* bixbyite indium oxide in Ia-3, C_O-Ti_In associate, charge +2, spin 1/2, on the In site with 6 O at a mean 2.19 Å, about C1 symmetry, nucleus: In with 5 O at 2.09 to 2.18 Å, 3.5 Å from the atom with the most spin: DD-PBE0 on HSE06 geometries ¹¹⁵In nuclear quadrupole coupling constant 312 MHz, N↑ − N↓ in the atom's Voronoi cell 0.004 electrons